First-principles data

[PW6B95-D3(BJ)//ωB97X-D3(BJ)] gas-phase reaction Al(CH3CH(CH3)O)(CH3)2 + cyclo[NHSiH2NHSiH2] → Al(cyclo[NSiH2NHSiH2])(CH3CH(CH3)O)(CH3) + CH4, second reactant: a molecular model of a silazane ring of two Si; surface modeled: silicon nitride (remark: not checked against measurements; a structure keeps a stray imaginary mode): enthalpy of reaction at 298 K = -122.3 kJ mol⁻¹
[DD-PBE0] O-site F dopant in amorphous InGaZnO (In/Ga/Zn = 3/2/1), at an O site originally bonded to Ga at 1.97 Å, In at 2.12 Å, In at 2.19 Å, In at 2.22 Å (remark: a learned potential made the glass; not checked against measurements; one site in one model): incorporation energy of ½F2 into the O vacancy (initial charge 0, final charge +1, Fermi energy at the CBM, negative if exothermic) = -4.50 eV, incorporation energy of ½F2 into the O vacancy (initial charge +2, final charge +1, Fermi energy at the CBM, negative if exothermic) = -5.05 eV
[scalar-relativistic r2SCAN] pair of neutral Zr and La atoms in vacuum, lowest electronic state found, head-on collision, by centre-of-mass energy (remark: not checked against measurements): distance of closest approach at 300 eV = 0.968 Å, distance of closest approach at 1000 eV = 0.706 Å, distance of closest approach at 3000 eV = 0.507 Å
[transition-state theory on HSE06-D3(BJ)//r2SCAN+rVV10] amorphous SiO2 with 4.1×10¹⁴ OH/cm², RuO4 adsorbed on a full inhibitor layer of 1,2,4-triazole (bound by triazole + OH* → C2H2N3* + H2O; 3.4 per nm²), less one molecule per cell,, 1.45 nm² cell, gas at 10 Pa (remark: not checked against measurements; one patch of a glass that a learned potential made; the slab has a lower form; with estimated vibrations): lg θ_eq for molecular adsorption at 250 °C, with no reactions considered = -7.0
[RPBE-D3//r2SCAN+rVV10] CF3COOH on an initially clean (111) surface of Cu2O, coverage 0.81 per nm², reacted: split into C2O2F3 (on Cu) and H (on O), 1 O-H bond opened (remark: not checked against measurements; other products may be lower): adsorption energy with surface reaction, referenced to the gas-phase molecule (exothermic negative) = -1.48 eV
[r²SCAN] RuAl (Pm-3m), cleavage on the (111) plane (remark: this method missed its lab check; r2SCAN probably overstates the clean faces' magnetism; leaves out plastic flow and lattice trapping): Griffith fracture toughness K_Ic = 1.36 MPa m^0.5
[PBE0-D3(BJ)] gas-phase reaction InH2(NEt2) → InH3 + EtN=CHMe: magnitude of the imaginary vibrational frequency at the first-order saddle point = 777 cm-1, d(C-H) of the breaking bond in the transition state = 1.663 Å, d(In-N) of the breaking bond in the transition state = 2.278 Å, In···H separation in the TS structure for the nascent bond = 1.896 Å
[HISS] hexagonal La2O3, Zn incorporated on the La sublattice, net spin 3 μB at charge +2 and 2 μB at charge +1 (remark: the same atoms are lower as another defect; the spin is unsure; the host itself traps this carrier about as well; this method missed its lab check): (2+/+) defect level above the top of the valence band = 1.08 eV, (2+/+) defect level below the bottom of the conduction band = 4.81 eV
[r²SCAN] low-density amorphous InGaZnO4 (5.24 g/cm³), O atom (bonded to 1 In, 1 Ga and 2 Zn; 2.87 Å from the defect) at an O vacancy (charge +2; the missing O was bonded to 1 In, 1 Ga and 2 Zn; nearest metals In at 2.3 Å, Zn at 2.4 Å, Zn at 2.5 Å, Ga at 2.8 Å and Zn at 3.4 Å) (remark: such values missed their lab check; a learned potential made the glass): NQCC C_Q for ¹⁷O = 3.27 MHz, η_Q = 0.81
[rev-vdW-DF2//r2SCAN+rVV10] atomic N adsorbed on bare monoclinic HfO2(-111), coverage 0.76 per nm² (remark: not checked against measurements; a bond of the surface opens): electronic adsorption energy ΔE_ads, exothermic negative = -2.31 eV, adsorption energy per half N2 molecule consumed, free N2 as reference = 2.84 eV
[RPBE on r2SCAN geometries] VN (P-6m2), neutral vacant vanadium site (remark: not checked against measurements): formation energy relative to bulk V = 4.03 eV
[r²SCAN] amorphous In-Ga-Zn-O (In:Ga:Zn = 1:4:1), O atom (bonded to 1 In and 2 Ga; 2.94 Å from the defect) at an O vacancy (charge +2; the missing O was bonded to 3 Ga; nearest metals Ga at 1.8 Å, Ga at 2.1 Å, Ga at 2.3 Å, In at 2.8 Å and Ga at 3.3 Å) (remark: not checked against measurements; a learned potential made the glass; includes a lasting rearrangement of the glass; without the cell's charged background, about 0.2 eV higher per unit of positive charge; with the core hole its sign may differ): initial-state O 1s core-level shift (CLS) from the mean O binding energy in the defect-free film = -0.06 eV, initial-state chemical shift of the O 1s XPS binding energy from the same atom's defect-free value = 0.14 eV
[PBEsol ΔSCF on r2SCAN+rVV10 geometries] bare C54-TiSi2(001), surface Si atom (bonded to 2 Si and 4 Ti, and to Si of the adsorbate; 0.1 Å above the adsorbate-free surface's top heavy atom; one of 2 alike) beside reacted SiH2I2 (split into SiH2 (on Si and Ti) and 2 × I (on Ti)), coverage 0.64 per nm² (remark: its lab check passed, but had no case like this; the thin slab distorts; the surface is metastable, as it has a lower form; other products may be lower): binding energy E_b of the silicon 2p3/2 level with respect to the Fermi energy after calibration to one experimental line = 99.33 eV, Si 2p3/2 chemical shift referenced to the substrate's own Si 2p3/2 line = 0.18 eV
[HSE06] isolated indium adatom on an unsupported 2H-MoTe2 monolayer (remark: such values missed their lab check): (+/0) defect level above the top of the valence band = 0.95 eV, donor ionization energy (+/0) = 0.62 eV, (+1/0) charge transition level relative to the vacuum level = -4.26 eV
[RPBE//rev-vdW-DF2] reaction Ru(CH2CHCH2)2(cod)* → Ru(CH2CHCH2)2* + cod* on Ru(0001), cod: 1,5-cyclooctadiene (remark: this method puts whole depositions too far uphill): ΔE_rxn (species adsorbed separately) = -1.07 eV
[rev-vdW-DF2] bare Cu(111), ordered monolayer of the alkyne C10H18 (R-C≡CH → RCC* + ½ H2, R = octyl), 5.21 molecules per nm², 2 per cell (remark: this kind of calculation missed its lab check; such tilts were far too large): average tilt of the tails away from the perpendicular to the surface = 30 deg